DFT results

According to DFT (r2SCAN), ordered Ga0.5Al0.25In0.25P [Amm2, orthorhombic] (remark: without LO-TO splitting) has a highest Γ-point phonon frequency of 416 1/cm.

At the DFT (PBEsol) level, SrHfN2 [P4/nmm] (on the lattice of BaHfN2) shows a calculated band gap E_g of 1.4 eV.

According to PET-OMAD-S (machine-learned potential), Ca2AuBi [Fm-3m] has an incompressibility of 46 GPa.

At the DFT (PBEsol) level, MgScZr [P4/nmm] shows a lowest ω_opt(Γ) (< 0 if imaginary) of 73.33 1/cm, a phonon contribution to the basal-plane electrical resistivity at 300 K of 31.39 μΩ-cm, a phonon-limited resistivity along the c axis at 300 K of 89.36 μΩ-cm, an electron-phonon coupling constant λ of 0.458 and a 300 K electron mean free path of 6.144 nm.

At the DFT (PBEsol) level, Li2AgAs [P63/mmc, hexagonal] shows a lowest ω_opt(Γ) (< 0 if imaginary) of -25.31 1/cm.

At the DFT (r2SCAN) level, ScTa2 [Fd-3m, cubic] shows a density of 10.96 g cm⁻³, an average nearest-neighbor distance of 2.954 Å, an a-axis lattice constant of 7.900 Å and a Sc-site bond length averaged over the 16 nearest neighbours of 3.311 Å.

According to rVV10, VIn3O4Cl4 [Fmm2, orthorhombic] has a magnetization M of 0.2 Bohr magnetons per atom.

At the PET-MAD-S 1.6 (machine-learned potential) level, Ba2ZrGeO6 [Fm-3m, cubic] shows a mean phonon thermal conductivity κ_ph at a temperature of 300 K of 11.16 W/m-K, a 300 K lattice thermal conductivity (LTC) transverse to the c axis of 11.31 W/m-K, a c-axis phonon thermal conductivity κ_ph at T = 300 K of 10.86 W/m-K and an isotopically pure lattice thermal conductivity κ_pure at 300 K, averaged over x, y and z of 11.32 W/m-K.

At the DFT (PBEsol) level, RbK2Nb3O9 [P3m1, trigonal] shows a direction-averaged optical dielectric constant of 5.522, a mean phonon thermal conductivity κ_ph at a temperature of 300 K of 6.118 W/m-K, a 300 K lattice thermal conductivity (LTC) transverse to the c axis of 6.283 W/m-K, a c-axis phonon thermal conductivity κ_ph at T = 300 K of 5.787 W/m-K, an isotopically pure lattice thermal conductivity κ_pure at 300 K, averaged over x, y and z of 6.141 W/m-K and a polarization-averaged long-wavelength refractive index of 2.350.

According to WC, Ga2AsN [P-4m2, tetragonal] (remark: doubtful: it includes the strain energy of another functional's geometry) has a GaAs–GaN mixing energy (F-43m endmembers as reference) of 321.1 meV/atom.

At the DFT (r2SCAN) level, Zr2MoCu [P4/mmm] shows a cell volume per atom of 18 A^3/atom.

According to GAM, ordered In0.8Al0.2As0.4Sb0.6 [Cm, monoclinic] has a cell volume per atom of 34 A^3/atom.